AM05 gives the manganese aluminum gallium carbide Mn6AlGaC2 [Fm-3m] (remark: doubtful: it includes the strain energy of another functional's geometry) a ΔH_mix relative to Mn3AlC (Pm-3m) and Mn3GaC (Pm-3m) of 0.094 meV per atom.